Simulation summary

melt-quenched amorphous InGaZnO4 (quench rate 270 K/ps), O atom (bonded to 3 In and 1 Ga at 1.84 to 2.36 Å), defect-free, quenched sample 4 by HSE06 on r2SCAN geometries (remark: such values missed their lab check; a learned potential made the glass) → quadrupole coupling C_Q of ¹⁷O 2.71 MHz